Calculated properties

1. Te₅₃As₃₅S₁₂ glass: r2SCAN with HSE06's shift (remark: a learned potential made the glass; this method failed a lab check: Tauc gap, between like materials) calculated optical band gap Eg from the Tauc plot 0.836 eV
2. Se₄₃Ge₂₅Te₁₈As₁₄ glass: r2SCAN (remark: a learned potential made the glass) dielectric constant κ (static) 12.5